Simulation summary

Calculations on Si3H8 adsorbed on Si-terminated TaSi2(10-12) precovered with 7.9 CH3 per nm² (1.53 nm² cell) with rev-vdW-DF2 (remark: the surface itself rearranges; the layer rearranges into a lower form than its reference; an adsorbed state may be short-lived; it may split as it lands; the layer has a lower arrangement that the search missed) yield a net Bader charge on the adsorbate of 0.01 e, a work function change on adsorption of -0.02 eV and a highest harmonic wavenumber of the adsorbate of 2161 cm-1. With r2SCAN+rVV10, we obtain for B2H6 adsorbed on hydroxylated bixbyite In2O3(111), with 3.4 bridging OH per nm² (coverage 0.56 per nm², intact) (remark: at best metastable, as a reacted form is lower in r2SCAN+rVV10) a net Bader charge on the adsorbate of 0.00 e and a vacuum level shift on adsorption of -0.04 eV. With rev-vdW-DF2, we obtain for Hf(MeCp) adsorbed on Si-terminated HfSi(210) (axes b < c < a) a net Bader charge on the adsorbate of 0.55 e, a work function change on adsorption (one adsorbate per 1.07 nm²) of -0.72 eV and a highest harmonic wavenumber of the adsorbate of 3144 cm-1. Calculations on atomic Cl adsorbed on Si-terminated NbSi2(10-12) precovered with 13.7 F per nm² (1.53 nm² cell) with rev-vdW-DF2 (remark: the surface itself rearranges; may include a further rebuilding of the surface) yield a net Bader charge on the adsorbate of -0.68 e, a work function change on adsorption of -0.11 eV and a highest harmonic wavenumber of the adsorbate of 283 cm-1. Calculations on adsorbed NH2 on Me-amd-precovered (3.1 nm⁻²) Ru(0001) (1.59 nm² cell, Me-amd: N,N'-dimethylacetamidinate) with rev-vdW-DF2 yield a net Bader charge on the adsorbate of -0.39 e, a work function change on adsorption of 0.01 eV and a highest harmonic wavenumber of the adsorbate of 3402 cm-1. With r2SCAN+rVV10, we obtain for N2 adsorbed on a bare GaAs(110) slab (0.74 intact molecules per nm²) a net Bader charge on the adsorbate of -0.02 e and a vacuum level shift on adsorption of -0.10 eV. Calculations on chd adsorbed on Ir(111) precovered with 1.9 (Cp) per nm² (1.61 nm² cell, chd: 1,3-cyclohexadiene) with rev-vdW-DF2 (remark: the layer has a lower arrangement that the search missed) yield a net Bader charge on the adsorbate of -0.24 e, a work function change on adsorption of -0.25 eV and a highest harmonic wavenumber of the adsorbate of 3021 cm-1. With r2SCAN+rVV10, we obtain for O3 adsorbed on a bare RuO2(110) slab (0.85 intact molecules per nm²) (remark: the slab's magnetism is unchecked; the slab's magnetism is probably much exaggerated; at best metastable, as a reacted form is lower in r2SCAN+rVV10) a net Bader charge on the adsorbate of -0.69 e, a work function change on adsorption of 0.51 eV and a magnitude of the adsorbate's Hirshfeld spin moment of 0.24 μB. Calculations on AlCl2 adsorbed on Rh(111) with a precoverage of 9.9 AlCl nm⁻² (cell cross-section 1.01 nm^2) with rev-vdW-DF2 (remark: an adsorbed state may be short-lived) yield a net Bader charge on the adsorbate of 0.82 e, a work function change on adsorption of 0.24 eV and a highest harmonic wavenumber of the adsorbate of 580 cm-1. Calculations on SiH3SiHSiH3 adsorbed on Si-terminated PtSi(011) (axes b < a < c) precovered with 3.8 CH2CHCH2 per nm² (cell cross-section 1.58 nm^2) with rev-vdW-DF2 yield a net Bader charge on the adsorbate of 0.01 e, a work function change on adsorption of 0.18 eV and a highest harmonic wavenumber of the adsorbate of 2185 cm-1. Calculations on the HI adsorbate on a tetragonal WSi2(112) slab with Si termination and a pre-existing I adlayer of 6.4 atoms nm⁻² (cell cross-section 1.24 nm^2) with rev-vdW-DF2 (remark: the surface itself rearranges) yield a net Bader charge on the adsorbate of -0.03 e, a work function change on adsorption of 0.14 eV and a highest harmonic wavenumber of the adsorbate of 2035 cm-1. With r2SCAN+rVV10, we obtain for HfCp(NMe2)3 adsorbed on bare hexagonal La2O3(0001) (0.83 intact molecules per nm²) a net Bader charge on the adsorbate of -0.10 e and a vacuum level shift on adsorption of -0.09 eV. Calculations on (EtCp)2Ru adsorbed on clean Ta(110) (0.81 intact molecules per nm²) with r2SCAN+rVV10 (remark: partly dissociated, with a bond stretched by over 18%; at best metastable, as a reacted form is lower in r2SCAN+rVV10) yield a net Bader charge on the adsorbate of -2.62 e. Calculations on BH3 adsorbed on Mo(110) with a precoverage of 4.5 N(CH3)2 nm⁻² (cell cross-section 1.12 nm^2) with rev-vdW-DF2 (remark: the layer rearranges into a higher form than its reference, and a lower one may exist) yield a net Bader charge on the adsorbate of -0.76 e, a work function change on adsorption of 0.07 eV and a highest harmonic wavenumber of the adsorbate of 2290 cm-1. With rev-vdW-DF2, we obtain for the AlH(CH3)2 adsorbate on the aluminum-terminated (110) face of Al3Ti already covered by 17.1 additional aluminum atoms per square nanometer (cell cross-section 1.4 nm^2) a net Bader charge on the adsorbate of -0.23 e, a work function change on adsorption of 0.04 eV and a highest harmonic wavenumber of the adsorbate of 3001 cm-1. With r2SCAN+rVV10, we obtain for Ta(NtBu)(NEt2)3 adsorbed on bare β-Si3N4(0001) (coverage 0.67 per nm², intact) (remark: the surface is metastable, as it has a lower form) a net Bader charge on the adsorbate of -0.07 e and a vacuum level shift on adsorption of -1.80 eV. With r2SCAN+rVV10, we obtain for TaF5 adsorbed on Cl-terminated Si(100)-(2×1) with one Cl per dimer atom (0.85 intact molecules per nm²) (remark: at best metastable, as a reacted form is lower in r2SCAN+rVV10) a net Bader charge on the adsorbate of -0.09 e and a vacuum level shift on adsorption of 0.29 eV. Calculations on RuCp2 adsorbed on bare Ge(111), with adatoms and rest atoms (2×2) (0.60 intact molecules per nm²) with r2SCAN+rVV10 yield a net Bader charge on the adsorbate of 0.30 e and a vacuum level shift on adsorption of -1.34 eV. Calculations on SiH3Cl adsorbate on Ni/Si-terminated NiSi(111) with a preadsorbed iPr-dad density of 0.6 nm⁻² (1.54 nm² cell, iPr-dad: 1,4-diisopropyl-1,4-diazabutadiene) with rev-vdW-DF2 (remark: an adsorbed state may be short-lived) yield a net Bader charge on the adsorbate of -0.06 e, a work function change on adsorption of 0.30 eV and a highest harmonic wavenumber of the adsorbate of 2195 cm-1. Calculations on SiH3SiH2SiH2 adsorbed on Si-terminated MnP-type RhSi(011) (axes b < a < c) precovered with 8.8 Cl per nm² (1.58 nm² cell) with rev-vdW-DF2 yield a net Bader charge on the adsorbate of 0.83 e, a work function change on adsorption of -0.41 eV and a highest harmonic wavenumber of the adsorbate of 2207 cm-1. With rev-vdW-DF2, we obtain for SiH3SiHSiH3/CO-covered tetragonal MoSi2(112) (Si-terminated, 9.7 CO/nm²) (cell cross-section 1.24 nm^2) (remark: the surface itself rearranges; the layer rearranges into a lower form than its reference; the layer has a lower arrangement that the search missed; may include a further rebuilding of the surface) a net Bader charge on the adsorbate of 0.33 e, a work function change on adsorption of -0.20 eV and a highest harmonic wavenumber of the adsorbate of 2203 cm-1. Calculations on Zr(cyclo[C(CH2)CHCHCHCH])(CH3O)(MeCp)(CH3) adsorbed on Si-terminated ZrSi2(021) (axes c < a < b) with rev-vdW-DF2 yield a net Bader charge on the adsorbate of -0.67 e, a work function change on adsorption (one adsorbate per 1.53 nm²) of -0.30 eV and a highest harmonic wavenumber of the adsorbate of 3159 cm-1. With rev-vdW-DF2, we obtain for atomic H adsorbed on Al-terminated θ-CuAl2(001) precovered with 16.4 H per nm² (cell cross-section 1.46 nm^2) (remark: the surface itself rearranges; the search may have missed a lower arrangement of the layer; may include a further rebuilding of the surface) a net Bader charge on the adsorbate of -0.67 e, a work function change on adsorption of 0.12 eV and a highest harmonic wavenumber of the adsorbate of 1777 cm-1. Calculations on SiH2CH3 on Co/Si-terminated CoSi(100) in the presence of preadsorbed silicon (13.7 × 10¹⁴ atoms/cm²) (cell cross-section 1.17 nm^2) with rev-vdW-DF2 yield a net Bader charge on the adsorbate of 0.15 e, a work function change on adsorption of -0.14 eV and a highest harmonic wavenumber of the adsorbate of 3023 cm-1. With rev-vdW-DF2, we obtain for RhCl(CO)2 on the Al/Rh-terminated (110) surface of RhAl at an initial CH3CH(CH2)CH3 coverage of 3.0 nm⁻² (cell cross-section 1.01 nm^2) a net Bader charge on the adsorbate of -1.40 e, a work function change on adsorption of 0.22 eV and a highest harmonic wavenumber of the adsorbate of 1767 cm-1. Calculations on Ru(acac)2(CO)2 adsorbed on Al-terminated RuAl(100) precovered with 1.9 CH3CH(CH2)CH3 per nm² (1.61 nm² cell, acac: acetylacetonate) with rev-vdW-DF2 yield a net Bader charge on the adsorbate of -3.48 e, a work function change on adsorption of 0.21 eV and a highest harmonic wavenumber of the adsorbate of 3071 cm-1. Calculations on Hf(NEtMe)4 adsorbed on bare GaN(10-10) (coverage 0.55 per nm², intact) with r2SCAN+rVV10 (remark: partly dissociated, with a bond stretched by over 18%) yield a net Bader charge on the adsorbate of 0.14 e and a vacuum level shift on adsorption of -1.00 eV.